First-principles data

formula, space group, case, functional, remark, result
fluorinated monoclinic HfO₂(1̄11) surface (18.3 F/nm²), -, "C atom (bonded to H, 2 C and Mg; C-C 1.42 Å, C-Mg 2.31 Å; one of 5 alike) of intact adsorbed MgCp2, coverage 0.76 per nm²", r²SCAN+rVV10, "the surface is metastable, as it has a lower form; partly dissociated, with a bond stretched by over 18%; a bond of the surface opens", r(C-H) 1.08 Å; height z (z = 0 at the top heavy atom of the adsorbate-free surface) 3.2 Å
the reaction Ta(HI)(NH)I4* → Ta(NH)I4* + HI* on N-terminated ε-TaN(10-11), -, -, harmonic transition-state theory on RPBE//rev-vdW-DF2, further bonds break past the saddle, "200 °C forward rate constant, log10(k/s⁻¹) 11.9; 300 °C forward rate constant, log10(k/s⁻¹) 12.0; 400 °C forward rate constant, log10(k/s⁻¹) 12.0"
wurtzite BeO, P63mc, Nb on Be's site, r2SCAN meta-GGA, -, minimum Nb–O interatomic distance in charge state +3 1.84 Å; niobium displacement from the lattice site in the +3 charge state 0.18 Å; minimum Nb–O interatomic distance in charge state +2 1.85 Å; niobium displacement from the lattice site in the +2 charge state 0.23 Å; minimum Nb–O interatomic distance in charge state +1 1.95 Å; niobium displacement from the lattice site in the +1 charge state 0.24 Å
amorphous Ga-Zn oxide (Ga:Zn = 1:1), -, "O atom (neighbours Ga at 1.85 Å (which has 4 O), Ga at 1.86 Å (4 O), Zn at 2.10 Å (3 O); 3.36 Å from the defect) at an O vacancy (charge 0; the missing O was bonded to 2 Ga and 1 Zn; nearest metals Ga at 1.6 Å, Zn at 1.7 Å, Ga at 2.8 Å, Zn at 3.0 Å and Ga at 3.2 Å)", r²SCAN with a full core hole, such values missed their lab check; a learned potential made the glass, shift in the O K-edge absorption threshold with respect to the same atom without the defect -0.30 eV; centre-of-gravity shift of the O K-edge absorption spectrum with respect to the same atom in the defect-free cell -0.02 eV
a-SiO_x with x = 1.5 (simulation cell: Si₄₄O₆₆), -, "reaction Si-O + HCl → Si-Cl + H-O of one molecule with one Si-O bond, at the bond with the lowest transition state found", r²SCAN+rVV10, "barely checked against measurements; the glass is a bond-switching model; probably about 0.2 eV too low, to judge by coupled cluster on molecules", barrier to reaction from the molecule's energetically most favourable state beside the bond 0.66 eV
Ta adatom on free-standing 1H-phase MoS₂ monolayer under 4% biaxial tension with a top-face and a bottom-face S vacancy placed as close as possible, -, "where it lands, in a periodic sheet of 79 atoms", HSE06+rVV10 on r²SCAN+rVV10 geometries, -, highest occupied molecular orbital (HOMO) energy with respect to the vacuum on the atom's side of the sheet -5.91 eV; lowest unoccupied molecular orbital (LUMO) energy with respect to the vacuum on the atom's side of the sheet -4.78 eV
alpha-Ge, -, "tungsten at a substitutional site (WGe), at the measured lattice, charge 0, spin 1, about Td symmetry, nucleus: Ge with 3 Ge at 2.45 Å and 1 W at 2.48 Å, 2.48 Å from the atom with the most spin, mean of 4 alike", r²SCAN on HSE06 geometries, -, ∫(ρ↑ − ρ↓) dV over the atom's Voronoi cell 0.007 electrons
beryllium-doped SiGe (F-43m) with a dopant concentration of 3.7×10²⁰ atoms/cm³ (1.56% of the germanium replaced), -, "ordered alloy, periodic array of neutral dopants, at the undoped r2SCAN lattice, no spin-orbit coupling", LAK on r²SCAN geometries, the same calculation in HSE06 missed its lab check, calculated doping-induced change in the separation of the host-like conduction and valence band edges -0.074 eV
the aqueous cleavage of the Si-H bond of SiH2(GeH3)-H (a cluster model of SiGe) by HF with H3O⁺, -, "3 further explicit waters, etchant at 1 mol/L, its parts already together, direct path with no adduct", LC-ωPBE-D3(BJ)/SMD//B3LYP-D4, this method missed its lab check; the change with temperature is unreliable, "log10 k (Eyring, per bond, k in s⁻¹, 80 °C, 1 M preassociated etchant) -3.3"
Au, "Fm3̄m, #225", H interstitial at the (111) coherent twin boundary, PBEsol on rescaled r²SCAN geometries (VASP), not checked against measurements, "segregation energy for the most stable site in the planar fault, with negative values meaning binding -0.039 eV"
amorphous Ga-Zn mixed oxide with a molar Ga-to-Zn ratio of 1:2, -, "Ga atom (with a share of the trapped electrons; neighbours O at 1.83, 1.90 and 1.91 Å; nearest metal Ga at 2.48 Å; 1.43 Å from the defect) at an O vacancy (charge 0; the missing O was bonded to 3 Ga; nearest metals Ga at 1.4 Å, Ga at 1.7 Å, Ga at 2.4 Å, Zn at 3.4 Å and Zn at 3.7 Å)", HSE06 ΔSCF on r²SCAN geometries, not checked against measurements; a learned potential made the glass; includes a lasting rearrangement of the glass, Ga 2p core-level binding energy shift relative to the Ga average in the defect-free film -0.16 eV
CoSi2, Fm-3m, "P migration by the interstitial mechanism, at rest P takes a site of Co and pushes that atom out", RPBE + harmonic transition-state theory on rescaled r²SCAN geometries and vibrations, "not checked against measurements; most of the impurity would be trapped at vacancies, so a measured diffusivity would be lower; reaching this path from the most stable site may cost more", base-10 logarithm of the diffusivity D (m²/s) at 100 °C -40.2; base-10 logarithm of the diffusivity D (m²/s) at 400 °C -25.2; base-10 logarithm of the diffusivity D (m²/s) at 800 °C -18.3; apparent activation energy of the diffusion coefficient at 400 °C 2.50 eV; base-10 logarithm of the Arrhenius prefactor for diffusion in m²/s at 400 °C -6.5
hafnium zirconium oxide (HfZrO₄), "Pc, #7", "nitrogen-for-oxygen substitution (NO), on the O site with 2 Hf + 2 Zr neighbours at a mean 2.19 Å, net spin 1 μB at charge +4 and 0 μB at charge +3", HSE06 hybrid DFT, "it has rearranged away from the named sites; one charge is never the lowest (negative U); such barriers missed their lab check, and real ones can be far lower", "classical thermal barrier for electron capture from the 1D configuration-coordinate model, starting charge state +4 1.84 eV; Marcus barrier for electron capture in charge state +4 1.66 eV"
amorphous Ga-Zn mixed oxide with a molar Ga-to-Zn ratio of 5:1, -, "Ga atom (bonded to 5 O; 3.69 Å from the defect) at an O vacancy holding one H (charge +1; as H on metal; the missing O was bonded to 3 Ga; nearest metals Ga at 1.9 Å, Ga at 2.0 Å, Ga at 2.3 Å, Ga at 3.4 Å and Ga at 3.4 Å)", r2SCAN meta-GGA, such values missed their lab check; a learned potential made the glass, ⁷¹Ga QCC (C_Q) 16.0 MHz; asymmetry parameter η of the electric field gradient tensor 0.34
wurtzite GaN, P63mc, "Mn on Ga's site next to interstitial N, charge -1, spin 2, about Cs symmetry, nucleus: Ga with 5 N at 1.93 to 2.03 Å, 3.16 Å from the atom with the most spin", r²SCAN on HSE06 geometries, -, e²qQ/h for ⁶⁹Ga 27.1 MHz; ∫(ρ↑ − ρ↓) dV over the atom's Voronoi cell 0.011 electrons
interstitial O near the interface of amorphous Al2O3 on amorphous InGa3Zn2O8, -, "4.4 Å into the amorphous InGa3Zn2O8 from interface 1, bonded to 1 In + 2 O at charge +2, bonded to 1 Ga + 1 In + 1 Zn at charge -2", HSE06 hybrid DFT, one site in one model; a metastable level; the defect moves or rebonds away from this site; its depth differs with its charge; this method missed its lab check; includes rebonding, optical (vertical) transition level ε_opt(-1→-2) with respect to the valence band maximum of amorphous InGa₃Zn₂O₈ 2.91 eV; Franck-Condon shift in the final state of the -1 → -2 charge transition 1.66 eV; optical (vertical) transition level ε_opt(-2→-1) with respect to the valence band maximum of amorphous InGa₃Zn₂O₈ 0.24 eV; Franck-Condon shift in the final state of the -2 → -1 charge transition 1.00 eV; mass-weighted distortion ΔQ (-1/-2) 5.2 amu^½ Å
bare (101̄0) face of AlN, -, "F atom (bonded to Al of the surface; the lower in binding energy of 2 such; one of 2 alike) of reacted hexafluorobutadiene (split into 3 × F (on Al) and C4F3 (on Al and N)), coverage 1.08 per nm²", r²SCAN ΔSCF on r²SCAN+rVV10 geometries, "its lab check passed, but had no case like this; other products may be lower", BE(F 1s) relative to E_vac of the surface prior to adsorption (single-line experimental calibration) 688.85 eV
alpha-cristobalite SiO₂ (101) surface carrying 4.9 × 10¹⁴ single silanols/cm², -, "band of the O-H stretch of weakly hydrogen-bonded OH bonded to Si (the higher in wavenumber of 2 such; 2 modes per cell) at the reacting site before the step O-SiMe3* + MoO2Cl2 → O-MoO2Cl* + SiMe3Cl (earlier: SiMe3(NMe2) binds at O-H and loses NMe2 as HNMe2), 1.6 nm² cell", rev-vdW-DF2, not checked against measurements, out-of-plane IR intensity per cell 1.4 km/mol
intermetallic Al₃Sc, "Pm3̄m, #221", "random distribution of W on the Al sublattice, 12.0 per 100 lattice sites, or 16% of the Al sites", DFT (PBEsol), -, typical spacing from one tungsten atom to the closest other tungsten atom 2.65 Å; typical dNN(W→Sc) 2.85 Å; typical dNN(W→Al) 2.76 Å; typical spacing from one scandium atom to the closest other scandium atom 4.01 Å; typical dNN(Sc→Al) 2.83 Å; typical spacing from one aluminum atom to the closest other aluminum atom 2.80 Å
zincblende SZn, -, "interstitial hydrogen atom (Hᵢ), net spin 0 μB at charge +1 and 1 μB at charge 0", HSE06 hybrid DFT, a lower electronic state was found; one charge is never the lowest (negative U); one vibration describes it poorly; from an extrapolated curve; such values missed their lab check, dimensionless Huang–Rhys coupling constant S for the defect relaxing in charge state 0 from its charge +1 geometry 50
hydrogen adatom on Si-terminated WSi₂(112) (tetragonal) bearing 4.0 preadsorbed N(CH₃)₂ groups per square nanometre, -, 1.24 nm² cell, optB88-vdW//rev-vdW-DF2, the same calculation in rev-vdW-DF2 missed its lab check on clean surfaces, energy of formation from H₂(g) -0.49 eV; ΔΔE_ads vs. clean surface (positive = weaker binding) 0.09 eV
indium gallium zinc oxide (InGaZnO₄), "P2/m, #10", "aluminum-oxygen pair (Al_{Ga}–Oᵢ), with its cations ordered, net spin 1 μB at charge +1 and 0 μB at charge 0", HSE06 + one-dimensional multiphonon theory, "other routes probably dominate; such values missed their lab check badly, and real capture can be far faster", "electron trapping cross-section at 300 K, direct multiphonon mechanism, trap charge +1 before capture 2.4e-22 cm²; electron trapping cross-section at 150 K, direct multiphonon mechanism, trap charge +1 before capture 1.7e-22 cm²; electron trapping cross-section at 450 K, direct multiphonon mechanism, trap charge +1 before capture 3.1e-22 cm²; Cn (300 K, direct multiphonon capture, defect charge q = +1 before capture) 5.6e-15 cm³/s; thermal activation energy of σn near 300 K, electron capture at q = +1 0.02 eV"
the reaction CHNH* → CH* + NH* on Al/Ni-terminated NiAl(110) precovered with 5.3 Al(CH3) per nm², -, 0.94 nm² cell, harmonic transition-state theory on r²SCAN+rVV10//rev-vdW-DF2, the same calculation in rev-vdW-DF2 missed its lab check on clean surfaces' barriers; an adsorbed state may be short-lived, "log10(k_rev/s⁻¹) at 300 °C, per site at unit coverages 0.7"
amorphous In-Zn mixed oxide with a molar In-to-Zn ratio of 5:1, -, "O atom (bonded to 4 In; 2.78 Å from the defect) at an O vacancy holding two H (charge 0; as two H on metals; the missing O was bonded to 2 In and 1 Zn; nearest metals Zn at 2.0 Å, In at 2.2 Å, In at 2.5 Å, Zn at 2.7 Å and In at 3.5 Å)", r2SCAN meta-GGA, such values missed their lab check; a learned potential made the glass; includes a lasting rearrangement of the glass, ¹⁷O quadrupole coupling constant (C_Q) 2.15 MHz; asymmetry parameter η of the electric field gradient tensor 0.38
(110) RuAl with 4.0 F nm⁻² on its terrace, -, "etch step *RuF3 + *F → RuF4(g) (the Ru is an adatom, and takes F from the terrace), 1.00 nm² cell", r²SCAN+rVV10, r2SCAN+rVV10's magnetism here may be an artefact; the open-shell product is less sure, zero-point correction to the reaction energy to the separated products -0.05 eV
amorphous oxide with a metal composition of In:Ga:Zn = 3:1:1, -, "O atom (bonded to 2 In and 1 Ga; 3.12 Å from the defect) at an O vacancy (charge +2; the missing O was bonded to 2 In and 1 Ga; nearest metals Ga at 1.8 Å, In at 2.0 Å, In at 2.5 Å, In at 3.4 Å and Zn at 3.5 Å)", LAK on r²SCAN geometries, such values missed their lab check; a learned potential made the glass; includes a lasting rearrangement of the glass, ¹⁷O quadrupole coupling constant (C_Q) 5.80 MHz
MgAl₂O₄ in the amorphous state, -, "reaction Mg-O + HF → Mg-F + H-O of one molecule with one Mg-O bond, at one 2.01 Å bond picked for a low transition state, with the attacked Mg bonded to 5 O, and the leaving O to 2 Al and 1 Mg at angles of 98° and 151° to the bond", r²SCAN+rVV10, a learned potential made the glass; the attacked bond doesn't fully break, zero-point energy correction to the transition-state energy relative to the free gas and the empty glass 0.05 eV
AlH(CH₃)₂* → Al(CH₃)₂* + H* on Rh-precovered Al/Rh-terminated RhAl(110) (15.8 Rh/nm²), -, 1.01 nm² cell, optB88-vdW//rev-vdW-DF2, the same calculation in rev-vdW-DF2 missed its lab check on clean surfaces' barriers; the top lies below the separated reactants or products, ETS relative to the gas-phase reactant -3.09 eV
β-Si₃N₄(0001) functionalized with NH₂ at 6.0/nm² and NH at 6.0/nm², -, "gain peak (mostly the less bonded N-H stretch of hydrogen-bonded NH2 bonded to Hf and Si) in the infrared difference spectrum (after less before, reacting groups only, field normal to the surface, 20 cm-1 line width) of the step N-HfCl3* + NH3 → N-HfCl2(NH2)* + HCl (earlier: HfCl4 binds at N-H and loses Cl as HCl), 1.5 nm² cell", r²SCAN+rVV10, not checked against measurements; the product may have lower forms, "IR band strength gained per cell, quoted for a single line with the same peak height 10 km/mol"
"ordinary Ge–Ge bond with 2 extra H atoms near the GeO₂/Ge(001) interface, with the GeO₂ nitrided", -, 1.1 Å into the Ge from interface 2, HISS, one site in one model; a metastable level in HSE06; the passivant doesn't stay bonded at the defect; its depth differs with its charge; the same calculation in HSE06 missed its lab check, thermodynamic charge-state transition energy (+2/+1) from the top of the germanium valence band 0.76 eV
amorphous oxide with a metal composition of In:Ga:Zn = 3:1:2, -, "O atom (bonded to 2 In and 2 Zn; 2.78 Å from the defect) at an O vacancy with one H 4.0 Å away (charge -1; as H on metal; the missing O was bonded to 2 In and 2 Zn; the metals nearest to the vacant site are In at 1.3 Å, In at 1.7 Å, In at 2.8 Å, Zn at 3.8 Å and Ga at 3.8 Å)", LAK on r²SCAN geometries, "such values missed their lab check; a learned potential made the glass; metals trap two of the electrons, and in HSE06 such forms are almost never as stable as charge +1", ¹⁷O quadrupole coupling constant (C_Q) 0.74 MHz
hydrolysis of the Si–O bond in SiF₃-OTi(OH)₃ (titanium silicate cluster model) by water in aqueous solution, -, "3 further explicit waters, in pure water, associative path", LC-ωPBE-D3(BJ)/SMD//B3LYP-D4, "this method missed its lab check; includes the metal's uptake of water; the metal may hold too few waters; forms with a further bridge, which can be much lower, were left out", "relative Gibbs energy of the pre-reactive complex (25 °C, separated reactants as zero) 2.1 kJ/mol; ΔG at 25 °C from the separated reactants to the first transition state (Si–O bond formation with hydrogen transfer) 24.6 kJ/mol; ΔG(INT1, adduct) at 25 °C relative to separated reactants -9.1 kJ/mol; free energy of the hydrogen-transfer transition state TS2 with respect to the isolated reactants at 25 °C 28.5 kJ/mol; relative free energy at 25 °C of the adduct formed as the second intermediate, with the sum of the isolated reactants set to zero 10.9 kJ/mol; Gibbs free energy change from the separated reactants to the product complex at 25 °C -0.7 kJ/mol"